Within r²SCAN, interstitial hydrogen near the interface between amorphous La2O3 and the underlying amorphous SiO2 (d = 4.0 Å from interface 1 into a-La2O3, first shell: 1 La / 1 O (charge +1), 3 La (charge -1)) (remark: one site in one model; a metastable level in HSE06; includes a wider rearrangement of the stack; the H stays a proton, with its electrons on the stack's own atoms; a charge may be bound only by the small cell; the same calculation in HSE06 missed its lab check) is found to have a (0/-1) charge transition level above the VBM of amorphous La2O3 of 1.84 eV.